First-principles data

## MgZr2Al [P4/mmm]
DFT-r2SCAN results
shortest Mg–Zr bond length: 3.05 angstrom
shortest Zr–Al bond length: 3.05 angstrom

## orthorhombic C8H6ClNO2 [No. 19]
r²SCAN + spin-orbit coupling results
r2SCAN Eg w/ SOC: 3.43 eV

## Sc6SbTe2 [Pnma]
DFT-r2SCAN results
Fermi-level DOS including spin-orbit effects: 0.70 per eV per atom

## triclinic FrHI4 [No. 2]
r²SCAN+rVV10 results
average Bader volume per Fr atom: 45.3 Å³
average Bader volume per H atom: 6.3 Å³
average Bader volume per I atom: 48.5 Å³

## monoclinic Th8MgS17 [No. 12]
DFT-r2SCAN results
enthalpy of formation: -2.27 eV atom⁻¹

## monoclinic VRb2Se2S [No. 12]
DFT-HSE06 results
calculated band-gap energy: 2.00 eV

## BaHgSn [P63/mmc]
DFT-r2SCAN results
Ba-5d N(EF) per eV per Ba atom: 0.15
Hg-5d N(EF) per eV per Hg atom: 0.003
Sn-5s N(EF) per eV per Sn atom: 0.003
Sn-5p N(EF) per eV per Sn atom: 0.047

## triclinic C22H20Br2N4O6S2 [No. 2]
r²SCAN + spin-orbit coupling results
r2SCAN Eg w/ SOC: 2.57 eV

## tetragonal Zn2Au2Ba [No. 139]
DFT-r2SCAN results
real part of the dielectric function at 633 nm: -11
imaginary dielectric function ε2(633 nm): 22

## monoclinic CoK2Cl2F4 [No. 12]
r²SCAN+U results
electron DOS effective mass: 4.1 m0
effective density of states at the conduction band edge at 300 K: 2.1e+20 cm⁻³
separation between the lowest conduction band and the next one of the same spin: 0.24 eV
hole effective mass mh*: 12 m0
valence band DOS mass: 9.9 m0
effective valence band density of states (300 K): 7.8e+20 cm⁻³

## monoclinic C10H10O4 [No. 14]
r²SCAN+rVV10 results
energy above the convex hull: 206 meV atom⁻¹
cohesion energy: 5.01 eV atom⁻¹
D_calc: 1.44 g cm⁻³

## tetragonal FeCa2LiN2 [No. 136]
DFT-r2SCAN results
electron DOS effective mass: 3.0 m0
effective density of states at the conduction band edge at 300 K: 1.3e+20 cm⁻³
separation between the lowest conduction band and the next one of the same spin: 0.00 eV
hole effective mass mh*: 8.2 m0
valence band DOS mass: 16 m0
effective valence band density of states (300 K): 1.7e+21 cm⁻³

## tetragonal Au2Pd5Ca [No. 139]
DFT-r2SCAN results
CIE 1976 lightness: 78
CIELAB a*: 2
b* coordinate in CIELAB colour space: 2
CIELAB chroma C*: 3

## monoclinic Cu2Ba3Si4 [No. 12]
DFT-r2SCAN results
number of 5p electrons per barium atom in filled states: 6.0
EF-referenced center of mass of the occupied Ba 5p partial DOS: -13.53 eV
number of 3d electrons per copper atom in filled states: 9.8
EF-referenced center of mass of the occupied Cu 3d partial DOS: -3.04 eV
number of 3p electrons per silicon atom in filled states: 3.5
EF-referenced center of mass of the occupied Si 3p partial DOS: -2.28 eV

## trigonal TlLuSe2O8 [No. 164]
r²SCAN shifted to the HSE06 gap results
n⊥c (λ = 589 nm): 1.72
index of refraction along c at a wavelength of 589 nm: 1.75

## tetragonal MnWYSi2 [No. 119]
DFT-r2SCAN results
unscreened Drude plasma frequency ħω_p: 2.70 eV
unscreened plasma energy (minimum over polarisation directions): 2.13 eV
lowest plasmon frequency: 18.39 eV
solar absorptance of an opaque sample: 49 %
T_lum (film thickness 10 nm): 25 %
bandwidth of hyperbolic dispersion: 0.00 eV

## Rb2LaDyS4 [P2/m]
r²SCAN+rVV10 results
remark: 4f levels left out
energy above the convex hull: 12 meV atom⁻¹
D_calc: 4.36 g cm⁻³

## rhombohedral ZrEuAs2 [No. 166]
DFT-r2SCAN results
Eu-site Vzz: 0.52 ×10²¹ V/m²
quadrupole asymmetry parameter for europium: 0.00
Eu quadrupolar coupling magnitude: 11.4 MHz
highest Eu NQR frequency: 3.41 MHz
Zr-site Vzz: -1.99 ×10²¹ V/m²
quadrupole asymmetry parameter for zirconium: 0.00

## ZnIn5Se8 [F-43m]
r²SCAN+rVV10 results
unscreened Drude plasma frequency ħω_p: 2.87 eV
lowest plasmon frequency: 1.09 eV
transparency window width above the plasmon energy: 1.07 eV
solar absorptance of an opaque sample: 70 %
T_lum (film thickness 10 nm): 75 %
absorptive part ε2 of the interband dielectric function averaged from 800 to 2500 nm: 0.75

## monoclinic LuAgS2O8 [No. 11]
DFT-r2SCAN results
average Bader volume per Ag atom: 20.9 Å³
average Bader volume per Lu atom: 11.7 Å³
average Bader volume per S atom: 3.4 Å³
average Bader volume per O atom: 14.8 Å³

## orthorhombic MgYO [No. 64]
DFT-HSE06 results
calculated band-gap energy: 0.00 eV

## monoclinic ErCs3F6 [No. 12]
DFT-r2SCAN results
cell volume per atom: 23.4 Å3/atom

## orthorhombic zirconium pyroarsenate (ZrAs2O7) [No. 58]
DFT-r2SCAN results
Zr-site Vzz: 1.39 ×10²¹ V/m²
quadrupole asymmetry parameter for zirconium: 0.74
Zr quadrupolar coupling magnitude: 5.91 MHz
highest Zr NQR frequency: 1.63 MHz
As-site Vzz: 12.4 ×10²¹ V/m²
quadrupole asymmetry parameter for arsenic: 0.04

## cubic IrTh6Cl15 [No. 229]
r²SCAN+rVV10 results
average Bader volume per Th atom: 22.0 Å³
average Bader volume per Ir atom: 32.5 Å³
average Bader volume per Cl atom: 35.1 Å³

## monoclinic calcium thiocyanate (Ca(SCN)2) [No. 15]
r²SCAN shifted to the HSE06 gap results
photon energy at which the direct absorption coefficient reaches 1 μm⁻¹: 4.87 eV
calculated absorption threshold measured from the band-gap energy: 0.27 eV
photon energy at which the direct absorption coefficient reaches 10 μm⁻¹: 5.22 eV
direct contribution to the absorption coefficient at 589 nm: 0.00 per μm
η_max of an ideal 0.5 μm thick solar cell (direct transitions only): 0.0 %

## monoclinic Al2Au4Y3 [No. 12]
DFT-r2SCAN results
B0: 100 GPa

## rhombohedral Au6RhBa12 [No. 148]
DFT-r2SCAN results
Rh-site Vzz: -3.43 ×10²¹ V/m²
quadrupole asymmetry parameter for rhodium: 0.00

## triclinic UTl2Sb2S6 [No. 2]
r²SCAN+rVV10 results
maximum local spin magnetic moment μ_spin within a sphere: 1.89 μB

## rhombohedral Nb3SiP6O24 [No. 146]
DFT-r2SCAN results
magnetisation μ0M: 0.025 T

## tetragonal Ga5RuSc [No. 123]
DFT-r2SCAN results
imaginary part of the dielectric constant due to interband transitions at 3 eV: 17
imaginary part of the dielectric constant due to interband transitions at 5 eV: 9.5

## hexagonal SnAlHf4N2 [No. 187]
DFT-r2SCAN results
imaginary part of the dielectric constant due to interband transitions at 3 eV: 17
imaginary part of the dielectric constant due to interband transitions at 5 eV: 6.8

## tetragonal Au5CaBaSi2 [No. 123]
DFT-r2SCAN results
position of the reflectivity dip: 480 nm
reflectivity at the dip wavelength: 39 %